Computed values

## CuGe12Si16P3 [P1], carriers: electrons
HSE06 results
minimum vertical separation between the two lowest conduction bands near the CBM (HSE06, up to 5 eV): 0.20 eV

## Ba3Sb2O8 [R-3m]
HSE06 results
minimum vertical separation between the two lowest conduction bands near the CBM (HSE06, up to 5 eV): 1.06 eV

## Sm2Ti2O7 [Fd-3m]
HSE06 results
remark: without spin-orbit coupling
minimum vertical separation between the two lowest conduction bands near the CBM (HSE06, up to 5 eV): 0.00 eV

## huntite-type NdGa3B4O12
HSE06 results
remark: without spin-orbit coupling
minimum vertical separation between the two lowest conduction bands near the CBM (HSE06, up to 5 eV): 0.65 eV

## Nb2Cd2O7 [Fd-3m]
HSE06 results
minimum vertical separation between the two lowest conduction bands near the CBM (HSE06, up to 5 eV): 0.81 eV

## gamma-Ca2SiO4 [Pnma]
HSE06 results
minimum vertical separation between the two lowest conduction bands near the CBM (HSE06, up to 5 eV): 0.94 eV

## Sc4Sr3O9 [R3]
HSE06 results
minimum vertical separation between the two lowest conduction bands near the CBM (HSE06, up to 5 eV): 0.67 eV

## PrIO5 [C2/c], carriers: electrons
HSE06 results
remark: without spin-orbit coupling
minimum vertical separation between the two lowest conduction bands near the CBM (HSE06, up to 5 eV): 1.92 eV

## Mg2VN3 [Cmc21]
HSE06 results
minimum vertical separation between the two lowest conduction bands near the CBM (HSE06, up to 5 eV): 0.18 eV